{"compound": "monoclinic C₁₈H₃₈N₄O₇", "space_group": "C2, no. 5", "method": "r2SCAN+rVV10", "pressure coefficient of the band gap dE_g/dP [meV/GPa]": 8.3, "theoretical volume deformation potential of the band gap aV [eV]": -0.10, "theoretical hydrostatic deformation potential of the lowest direct gap (dE/d ln V) [eV]": 0.05, "bulk modulus −V(∂P/∂V) [GPa]": 12.6}